* AuGeAs2 (space group No. 122), substitutional Ag on the Au site (Ag_Au), 1 in 8: r²SCAN substitution energy 0.25 eV
* CdZn3S2Te2 (space group No. 156), substitutional Se on the Te site (Se_Te) (site 1 of 2), 1 in 8: r²SCAN substitution energy -0.62 eV
* Mn5BeTe6 (space group No. 8): LDA (remark: not the ground state) largest spin moment on one atom 4.250 μB
* Sc4PtNi2Au (space group No. 166): SevenNet-0 (machine-learned potential) bulk modulus 116 GPa